Simulation summary

Task: estimate the r2SCAN+U result for Mn2NiHgO6 in Cmcm.
Answer: formation energy -1.4 eV per atom

Q: What does r2SCAN+U give for La2Gd2Cu2MnO10 in P21/c?
A: The formation energy ΔEcp relative to the most competing phases is 16 meV atom⁻¹.

Q: What does G0W0 from r2SCAN give for Mo3CsO9 in P6/mmm?
A: The band narrowing at EF from r2SCAN to G0W0 is 0.00 %, the occupied band width W_occ (G0W0 starting from r²SCAN) is 1.08 eV and the Fermi-level renormalisation factor Z from single-shot GW on r²SCAN is 0.65.

Q: What does r2SCAN+U give for FeAlV2O8 in P-1?
A: The min ω_opt(Γ) is 89 cm^-1.

Task: estimate the r2SCAN+rVV10 result for the (100) surface of CsW2(NO2)F14 in Pa-3 (remark: perhaps lowered by a distortion).
Answer: surface formation energy 0.2 J/m²

Task: estimate the r2SCAN+rVV10 result for CdSnSe3 in C2221.
Answer: volumetric mass density 5.26 g/cm³ and E_coh 3.10 eV per atom

Task: estimate the DFT (r2SCAN) result for the (310) surface of Co2Pt in Cmcm.
Answer: surface formation energy 2.1 J/m²

Task: estimate the r2SCAN+rVV10 result for Ta2ZrS6 in C2/m.
Answer: magnetization M 0.0 μB/atom

Task: estimate the hybrid DFT (HSE06) result for Be3SiO5 in P-1.
Answer: calculated band-gap energy 6.4 eV

Q: What does r2SCAN+U give for VNa2O3 in Cmc2_1?
A: The V/N is 14 Å^3/atom.

Q: What does DFT (r2SCAN) give for the (01-12) facet of Y3Te2Se in P-3m1?
A: The work function φ is 3.0 eV.

Task: estimate the r2SCAN+rVV10 result for Zn3HgTe4 in I-42m.
Answer: V/N 30 Å^3/atom